Calculated properties

Formula; Space group; Theory; Remark; Highest-frequency Γ mode without LO–TO splitting [1/cm]
In6Se3S2; R-3m; PET-OMat-S (machine-learned potential); without LO-TO splitting; 199
La3Ta2N5O2; I4/mmm; MACE-MPA-0 (machine-learned potential); without LO-TO splitting; 821
CaCu2Zn3O6; P31m; MACE-MPA-0 (machine-learned potential); without LO-TO splitting; 458
Hf3Ni4; I4/mmm; PBEsol; without LO-TO splitting; 209
SnC; P3m1; PBEsol; without LO-TO splitting; 648
Ti4ZnSiC2; P-6m2; PET-OMat-S (machine-learned potential); without LO-TO splitting; 633
InGaAl4Bi2Sb4; Cm; PET-OMAD-S (machine-learned potential); without LO-TO splitting; 313
Ta5WRu4; P4/mmm; HSEsol; without LO-TO splitting; 216
MgTaCo2; Fm-3m; PBEsol; without LO-TO splitting; 349
CaPdSb; P6_3/mmc; PET-OMat-S (machine-learned potential); without LO-TO splitting; 193
MnRu5Si4; P4/mmm; PET-OMat-S (machine-learned potential); "not the ground state; without LO-TO splitting"; 455
Pd3FePt4; P4/mmm; PET-OMat-S (machine-learned potential); without LO-TO splitting; 240